DFT results

optB86b-vdW predicts that a 2D sheet of AsP [P2_1/m, No. 11] (4L) has a valence band maximum below the vacuum level of 4.94 eV.
HISS gives N substituting for P (site 2 of 2) in Hg2Ge2P3As [C2, No. 5] (1/12 substitution) a computed largest energy gap near the Fermi level of 0.994 eV and a computed occupied-unoccupied gap of 0.994 eV.
SevenNet-0 (machine-learned potential) gives a neutral Ba vacancy in BaLaPd2As2 [P-3m1] (24-atom cell, from the pure elements) a formation energy E_f of 3.24 eV.
DFT-PBEsol predicts that YPdZn [P-62m] has an E_f of -0.73 eV/atom.
r²SCAN+rVV10 gives Co substituting for Sc (site 2 of 2) in discandium trisulfide [Fddd, No. 70] (1/16 substitution) a substitution energy E_sub of 5.95 eV.
DFT (r2SCAN) predicts that the (10-10) facet of Y2Ir3Ga [P6_3/mmc, No. 194] (9.5 Å thick layer) has a density of states within about 0.2 eV of the Fermi energy of 0.649 states/eV per atom.
hybrid DFT (HSE06) gives a (010) film of BeZnS2 (about 7 Å thick ({110} on the underlying cubic axes), with Te for the outermost S) a computed band-gap energy of 2.81 eV.
hybrid DFT (HSE06) predicts that Ba5S4Te [I4/m, No. 87] has an atomic volume of 35.0 Å3/atom.